Calculated properties

We ran PET-OMat-S (machine-learned potential) on ZnIr2V (P4/mmm) ((001) plane strained biaxially by +2%, remaining dimensions unchanged) and found that its minimum optical phonon frequency ω_min at the Γ point (imaginary modes negative) is 70.87 cm⁻¹.